When adsorbed HCHO on Ru(0001) with preadsorbed F at 11.8 atoms/nm² (1.02 nm² cell) is calculated with optB88-vdW//rev-vdW-DF2 (remark: the same calculation in rev-vdW-DF2 missed its lab check on clean surfaces), the ΔE_ads (negative for stable adsorption) is -1.25 eV and the coverage-induced change in adsorption energy from the clean surface (positive if weaker) is 0.11 eV.